[rev-vdW-DF2] pristine (110) facet of Mo, ordered monolayer of the thiol C11H24S (R-SH → RS* + ½ H2, R = undecyl), molecular coverage 4.77 nm⁻², 1 per periodic cell: N_gauche in the tails = 0 per cell, average number of bonds to the surface = 4 per molecule, mean d(S_mol–Mo_surf) = 2.58 Å
[harmonic transition-state theory on optB88-vdW//rev-vdW-DF2] the reaction AlH(CH3)2* + RhF6* → AlH(CH3)2F* + RhF5* on Al/Rh-terminated RhAl(110) (remark: the same calculation in rev-vdW-DF2 missed its lab check on barriers; a pose with a barely broken bond is lower; only an estimate, as no saddle converged): 300 °C reverse rate constant per site at unit coverages, log10(k/s⁻¹) = -24.5
[LAK on r2SCAN geometries] InGaZnO₄ in the amorphous state, Ga atom (bonded to 5 O; 3.73 Å from the defect) at an O vacancy (charge +2; the missing O was bonded to 3 In and 1 Zn; nearest metals In at 2.1 Å, Zn at 2.2 Å, In at 2.4 Å, In at 2.9 Å and Ga at 3.0 Å) (remark: such values missed their lab check; a learned potential made the glass; the sign means little, as η is near 1): ⁷¹Ga quadrupolar coupling constant C_Q = -22.3 MHz
[HSE06 on r2SCAN geometries] amorphous phase of In-Ga-Zn-O with 3:1:2 cation stoichiometry, O atom (bonded to 2 In and 2 Zn; 2.58 Å from the defect) at an O vacancy holding one H (charge -1; as H on metal; the missing O was bonded to 3 In and 1 Zn; nearest metals In at 1.7 Å, In at 2.1 Å, In at 2.5 Å, In at 2.7 Å and Zn at 3.7 Å) (remark: such values missed their lab check; a learned potential made the glass; it may ionize in a larger cell; metals trap two of the electrons, and in HSE06 such forms are almost never as stable as charge +1): ¹⁷O quadrupolar coupling constant C_Q = -1.09 MHz
[HSE06] interstitial O in amorphous In-Ga oxide (In:Ga = 1:2), at a site where it rests at charge 0 as a peroxide ion, with O bonded to Ga at 1.95 Å, In at 2.36 Å, and O bonded to Ga at 1.91 Å, In at 2.17 Å (remark: a learned potential made the glass; not checked against measurements, and a related check on crystals missed; a single hole may be bound too weakly; one site in one model; includes a lasting rearrangement of the glass): acceptor level (0/-1) below Ec = 1.19 eV, double acceptor level (-1/-2) below Ec = 1.51 eV, acceptor level (0/-1) above Ev = 1.61 eV, double acceptor level (-1/-2) above Ev = 1.29 eV
[ωB97M-V//ωB97X-D3(BJ)] gas-phase electron-impact dissociative ionization Mg(NCO)₂ + e⁻ → NCO⁺ + Mg(NCO) + 2e⁻ (remark: not checked against measurements): Eth (thermochemical, 0 K) = 16.46 eV
[r2SCAN+rVV10] free-standing (100) nanosheet of β-Ga₂O₃ (C2/m) containing 4 layers of cations, 12.2 x 3.0 x 5.8 Å reference cell for hkl, uncovered surfaces (remark: not checked against measurements): ECN of cation layer 1 from each surface, averaged over the two sides = 4.5, ECN of cation layer 2 from each surface, averaged over the two sides = 4.9
[rev-vdW-DF2] SiCl3CH3 adsorbed on Si-terminated C54-TiSi2(111) (remark: this method missed its lab check): chemisorption or physisorption energy (negative if bound) = -0.39 eV, E_f (vs. CH₄(g), SiH₄(g), HCl(g), H₂(g)) = -2.77 eV
[r2SCAN-D4/SMD//B3LYP-D4] ZrF₃-NHZr(OH)₃ + OH⁻ reaction in water (Zr–N cleavage, cluster model of an oxidized Zr nitride surface), 1 M etchant, +3 explicit H2O, hydrolytic cleavage (remark: this method missed its lab check; the metal has fewer neighbors than in many solids, so may react far more easily than its film; the metal may hold too few waters; ωB97M-V's barriers on metals are below measured ones; forms with a further bridge, which can be much lower, were left out): maximum Gibbs energy rise from the reactants or any minimum to a later transition state at 25 °C = 40.9 kJ mol⁻¹, log10(k_Eyring/s⁻¹) per bond at 25 °C with 1 mol/L etchant = 5.6
[ωB97X-D3(BJ)] transition state of the gas-phase reaction Zr(N(CH3)2)4 + SiH(NH2)3 → ZrH(N(CH3)2)3 + Si(NH2)3(N(CH3)2), singlet path; second reactant: a molecular model of a hydride on nitride; surface modeled: silicon nitride (remark: another of the model's groups binds in the highest saddle, which may lie too low): imaginary frequency ν‡ (absolute value) = 80 cm^-1, Zr–N bond length (additional bond between the reactants) = 2.42 Å, Mayer bond order of the extra zirconium–nitrogen bond connecting the two reactant fragments = 0.36, Zr–Si bond length (additional bond between the reactants) = 2.88 Å, Mayer bond order of the extra zirconium–silicon bond connecting the two reactant fragments = 0.24, Hirshfeld charge of the first reactant fragment = 0.02 e
[r²SCAN] amorphous phase of In-Ga-Zn-O with 2:2:1 cation stoichiometry, O atom (bonded to 1 In and 2 Ga; 3.84 Å from the defect) at interstitial H (charge -1; as H on metal; nearest metals In at 1.8 Å, In at 2.0 Å, Ga at 2.8 Å, In at 3.1 Å and Zn at 3.2 Å) (remark: not checked against measurements; a learned potential made the glass; usually not the lowest form at this charge; without the cell's charged background, about 0.2 eV higher per unit of positive charge; with the core hole its sign may differ): initial-state contribution to the O 1s binding energy shift from the average over O atoms in the defect-free film = -0.08 eV, initial-state O 1s core-level binding energy shift relative to the same atom in the defect-free structure = -0.08 eV
[PBE0-D3(BJ)//ωB97X-D3(BJ)] SiFClI⁺ + H + 2e⁻ channel in electron ionization of gaseous SiHFClI (remark: not checked against measurements): Eth (thermochemical, 0 K) = 11.56 eV
[ωB97X-D3(BJ)] H₂O + SiH(NH₂)₃ → H₂ + Si(OH)(NH₂)₃ transition state (gas phase), singlet path; second reactant: a molecular model of a hydride on nitride; surface modeled: silicon nitride: imaginary frequency ν‡ (absolute value) = 984 cm^-1, H–Si bond length (additional bond between the reactants) = 1.91 Å, Mayer bond order of the extra hydrogen–silicon bond connecting the two reactant fragments = 0.15, Hirshfeld charge of the first reactant fragment = 0.10 e
[harmonic transition-state theory on rev-vdW-DF2] the reaction CH2OH* → CH2* + OH* on Sc/Si-terminated ScSi(010) (axes c < a < b) (remark: this method missed its lab check on barriers): decadic logarithm of the forward rate coefficient in s⁻¹ at 200 °C = 7.4, decadic logarithm of the forward rate coefficient in s⁻¹ at 300 °C = 8.5, decadic logarithm of the forward rate coefficient in s⁻¹ at 400 °C = 9.3
[PBEsol ΔSCF on r2SCAN+rVV10 geometries] SiO₂(101) (α-cristobalite, single SiOH: 4.9 nm⁻²), N atom (in C9H23HfN2O; bonded to 2 C and Hf; one of 2 alike) of the adsorbed product of the step O-Hf(NEtMe)3* + iPrOH → O-Hf(NEtMe)2(OiPr)* + HNEtMe (earlier: Hf(NEtMe)4 binds at O-H and loses NEtMe as HNEtMe), at a coverage of 0.61/nm² (remark: not checked against measurements; the product may have lower forms): EB(N 1s) − EB(N 1s of N bonded to 2 C and one Hf in gaseous TEMAH) = -0.13 eV
[RPBE//r2SCAN+rVV10] clean Si₀.₅Ge₀.₅(001)-(2×1) surface of a layer commensurate with the silicon lattice (−2.0% in-plane strain), reaction SiH2Cl2(g) → SiHCl2* + H* (dissociative adsorption) at the two atoms of one dimer (bare Ge and bare Ge), slab model with a 2.36 nm² lateral cell (remark: not checked against measurements; one random arrangement of the alloy): reactant adsorption energy (negative if bound) = 0.14 eV, energy of the product relative to the separated reactants = -0.76 eV
[HSE06-D3(BJ)//r2SCAN+rVV10] dimerized Si(100)-(2×1) with one terminal Si-F bond per dimer atom, etch step (*Si)CF3 → *SiF + CF2(g) (CF2 leaving; once the site has reacted with 2 F2; C in place of the reacting Si atom), simulation box with 1.18 nm² in-plane area (remark: not checked against measurements; may include the relief of strain in an etched pit; other bonds change too): reaction energy (to the adsorbed products, before desorption) = 0.99 eV
[ωB97M-V//ωB97X-D3(BJ)] gaseous SnH(NH2)3, name: triamidohydridotin: N 2p character of the vertically ionized orbital = 98 %, rms radius of the hole orbital for vertical ionization = 2.1 Å
[RPBE//rev-vdW-DF2] CHCH(O)CHC adsorbed on the Ir (111) facet (remark: the same calculation in rev-vdW-DF2 missed its lab check): formation energy w.r.t. CH₄(g) + H₂O(g) + H₂(g) = 6.60 eV
[r2SCAN+rVV10] amorphous Al₂O₃ with a surface OH density of 7.2 nm⁻², O atom (bonded to H and S; donating an H bond to O) of intact adsorbed MeSO3H, at a coverage of 0.90/nm² (remark: one small patch, and a learned potential made the glass; the surface is metastable, as it has a lower form; at best metastable, as a reacted form is lower): O-H bond distance = 1.08 Å, O-S bond distance = 1.53 Å, H-bond distance between its own H and the accepting O atom = 1.37 Å, vertical offset Δz from the highest non-H atom of the pre-adsorption surface = 0.9 Å
[B2GP-PLYP-D3(BJ)//ωB97X-D3(BJ)] gas-phase electron-impact dissociative ionization Si(CF₃) + e⁻ → Si⁺ + CF₃ + 2e⁻ (remark: not checked against measurements): Eth (thermochemical, 0 K) = 10.75 eV
[HSE06//r2SCAN+rVV10] 0.9 HF per nm² adsorbed on hydroxylated wurtzite ZnO(0001) with 5.6 bridging OH per nm², periodic surface cell, 1.08 nm² in area (remark: a rebuilt layer, which a real surface needn't reach; the polar slab has an unscreened field): E_VBM − E_vac of the slab = -6.05 eV, LUMO energy of the slab with respect to the vacuum level = -3.12 eV
[RPBE//rev-vdW-DF2] ring-opening step cyclo[C(CH₃)(NCH₃)N(CH₃)Si]* -> SiC(CH₃)(NCH₃)₂* on the Ru(101̄1) surface (remark: not checked against measurements; a pose with a barely broken bond is lower): reaction energy for separately adsorbed reactants and products = 0.93 eV
[r²SCAN] interstitial H in amorphous In-Zn oxide (In:Zn = 5:1), 174-atom sample no. 1 (remark: a learned potential made the glass; the activation energy is too high, to judge by measurements): long-range migration enthalpy Em from the ground-state site, q = +1 = 1.16 eV